Computed values

* pristine Cu(111), Si atom (in Cl5Si2; bonded to 2 Cl and Si, and to 3 Cu of the surface) of reacted Si2Cl6 (split into Cl5Si2 (on Cu) and Cl (on Cu)), adsorbed at a surface density of 1.14 × 10¹⁴ per cm²: r²SCAN+rVV10 (remark: other products may be lower) shortest Si–Cl bond length 2.11 Å, max. Si-Cl bond distance 2.12 Å, Si–Si bond length 2.37 Å, shortest adsorbate–surface Si–Cu distance 2.34 Å, Si-Cu bond length to surface (max) 2.74 Å, z coordinate relative to the highest non-hydrogen atom of the slab without adsorbate 2.0 Å
* bare α-Al2O3(0001), Si atom (bonded to 3 Cl and Si; one of 2 alike) of intact adsorbed Si2Cl6, coverage 0.73 per nm²: r²SCAN+rVV10 (remark: at best metastable, as a reacted form is lower) shortest Si–Cl bond length 2.01 Å, max. Si-Cl bond distance 2.07 Å, Si–Si bond length 2.37 Å, z coordinate relative to the highest non-hydrogen atom of the slab without adsorbate 3.6 Å